Computed values

BaCaCuGe (R3m)
functional: PET-OMat-S (machine-learned potential)
formation energy: -0.35 eV/atom

chalcopyrite ZnSiSb$_{2}$
functional: SevenNet-0+D3(BJ) (machine-learned potential)
lowest q = 0 optical phonon frequency ν$_{opt}$ (minus sign if imaginary): 37.42 cm-1

ScHf$_{3}$C$_{2}$S$_{2}$ (P3m1)
functional: SevenNet-0 (machine-learned potential)
elastic stiffness coefficient c$_{44}$: 81.63 GPa
Voigt-Reuss-Hill Poisson ratio ν$_{VRH}$: 0.283
polycrystalline P-wave velocity: 5.381 km s⁻¹
transverse elastic wave velocity in the polycrystal: 2.962 km s⁻¹
Debye temperature from elastic constants: 399.0 K

Ca2Zr2PbGeO10 (P1)
functional: DD-RSH-CAM
theoretical bandgap energy: 5.03 eV

Mn$_{3}$HgS$_{3}$Te (Pmm2)
functional: HSE
remark: not the ground state
total magnetic moment per atom: 1.88 μ_B/atom

ZnAl$_{2}$SnBi$_{4}$ (I$\bar{4}$2m)
functional: r2SCAN+SOC
DOS within ~0.2 eV of E$_{F}$: 0.063 states/eV per atom

Rb$_{2}$AuBr (Cmcm)
functional: GGA-PBEsol
incompressibility: 13 GPa

NbHfAl (Imma)
functional: r²SCAN
remark: without LO-TO splitting
maximum zone-center phonon frequency (no LO-TO splitting): 464 cm-1

TiZn$_{2}$Si (P4/mmm)
functional: HSEsol
Debye temperature from elastic constants: 517.8 K

WTiSi$_{4}$ (P4/nmm)
functional: GGA-PBEsol
remark: without LO-TO splitting
maximum zone-center phonon frequency (no LO-TO splitting): 418 cm-1

zinc-blende GaSb (F-43m), +0.75% shear strain between [110] and [001]
functional: PBEsol on HSE06 bands+SOC
μ$_{n}$ (directional avg., T = 300 K): 48690 cm² V⁻¹ s⁻¹
isotropically averaged hole mobility (T = 300 K): 1193 cm² V⁻¹ s⁻¹
observed: unstrained GaSb (ZnS type, F-43m): hole mobility = 1400 cm²/(V s); unstrained GaSb (cubic, F-43m): electron mobility = 4000 cm²/(V s) (300 K)

TaCu$_{2}$In (Fm$\bar{3}$m)
functional: r²SCAN
formation energy: 0.19 eV/atom

SnPb$_{4}$SeTe$_{4}$ (C2/m)
functional: r²SCAN
theoretical bandgap energy: 0.69 eV

IrInS (Pmn2$_{1}$)
functional: mBJ
remark: doubtful
effective mass of electrons: 1.71 m0

ZrVRu$_{2}$ (P4/mmm)
functional: HSE
theoretical bandgap energy: 0.00 eV

Pb$_{2}$Sb$_{2}$O$_{4}$BrCl (Amm2), uniaxial [001] strain of +1.6%, laterally clamped
functional: BEEF-vdW
strain energy per atom: 0.493 meV/atom
uniaxial stress σ (positive in tension): 0.677 GPa

double perovskite Sr$_{2}$AlTaO$_{6}$ (Fm$\bar{3}$m)
functional: GGA-PBEsol
cell volume per atom: 11.8 Å^3/atom

ZrRhPtPd (Pmmm)
functional: MACE-MPA-0 (machine-learned potential)
lowest q = 0 optical phonon frequency ν$_{opt}$ (minus sign if imaginary): 127.7 cm-1

Cu$_{2}$HgPbSe$_{2}$Te$_{2}$ (Fmm2)
functional: r²SCAN
DOS within ~0.2 eV of E$_{F}$: 0.274 states/eV per atom

Hf$_{2}$Nb$_{2}$CN$_{3}$ (Pmmm)
functional: GGA-PBEsol
remark: without LO-TO splitting
maximum zone-center phonon frequency (no LO-TO splitting): 670 cm-1

Cs2SiGeH6 (Pm), on the lattice of Rb2SiGeH6
functional: r²SCAN
static ε$_{r}$: 5.8

MgPt$_{5}$As (P4/mmm)
functional: MACE-MPA-0 (machine-learned potential)
cell volume per atom: 16.1 Å^3/atom

HfSn$_{2}$GeO$_{8}$ (Immm)
functional: GGA-PBEsol
static ε$_{r}$: 20.2

Al$_3$GaInN$_5$ (R3m), (0001) plane strained biaxially by -1.5%
functional: vdW-DF3-opt2
theoretical smallest valence-to-conduction band gap at the same k-point: 1.174 eV

HfNb2TaC4 (Pmmm)
functional: GGA-PBEsol
ρ(300 K): 20.9 uOhm cm

In$_{6}$N$_{3}$PAs$_{2}$ (P31m)
functional: r²SCAN
formation energy: 0.00 eV/atom

Cu$_{3}$Al (I4/mmm)
functional: LDA
formation energy: -0.21 eV/atom
observed: Cu3Al (phase not stated): formation enthalpy = -0.182 eV/atom (298 K)

Ta4Nb2Mo (Cmmm)
functional: HSE12
DOS within ~0.4 eV of E$_{F}$: 0.565 states/eV per atom
enthalpy of mixing ΔH$_{mix}$ from the P6/mmm end members Ta$_{4}$Nb$_{3}$ and Ta$_{4}$Mo$_{3}$: -13.95 meV/atom

PbGe$_{4}$ (R3m)
functional: r²SCAN
cell volume per atom: 26.4 Å^3/atom

Hf$_{2}$CdC (R$\bar{3}$m)
functional: r²SCAN
lowest q = 0 optical phonon frequency ν$_{opt}$ (minus sign if imaginary): 76.04 cm-1

K2MnCl4Br2 (I4/mmm), -1.2% biaxial strain in the (001) plane
functional: HSE
lattice strain Δd/d$_{0}$ of the (001) planes: 1.095 %

RbPbIrH6 (F-43m)
functional: TASK
remark: doubtful
harmonic average of the effective mass of holes over crystal directions: 3.208 m0